Calculated properties

InGaSSe<sub>2</sub> in Cc (ε<sub>biax</sub> = -1% in the (010) plane) was studied in r²SCAN, where its longest distance from Ga to its first shell of neighbours equals 2.454 Å and its strain normal to the (010) plane equals 0.382 %.

Within PBEsol+D3, KInSi2O6 in C2/c is found to have an electron effective mass of 0.44 m_e.

Within LDA, Cd<sub>2</sub>SiTe<sub>4</sub> in I-42m is found to have a formation energy of -0.20 eV/atom.

K<sub>2</sub>YO<sub>6</sub>I in Fm-3m was studied in rVV10, where its computed smallest direct gap equals 1.903 eV.

Within PET-OMat-S (machine-learned potential), ordered Sr<sub>0.5</sub>Ca<sub>0.5</sub>O<sub>2</sub> in C2 (+3% (001) biaxial strain, out-of-plane dimension fixed) (remark: without LO-TO splitting) is found to have a highest zone-center phonon of 812 cm-1.

Na2TlPBr6 in R-3 was studied in GGA-PBEsol, where its bulk modulus equals 14 GPa.

ordered Ga<sub>0.8</sub>Al<sub>0.2</sub>As<sub>0.2</sub>Sb<sub>0.8</sub> in R3m was studied in GGA-PBEsol, where its formation energy equals -0.14 eV/atom.

Pb2MgS3 in P-3m1 was studied in r²SCAN, where its formation energy equals -0.96 eV/atom.